Simulation summary

When ZrAuGa [F-43m] is calculated with DFT-PBEsol (remark: doubtful), the low-frequency dielectric constant is 25. We ran DFT-PBEsol on β-yttrium pyrosilicate (-2% isotropic strain within the (001) plane) and found that its low-frequency dielectric constant is 9.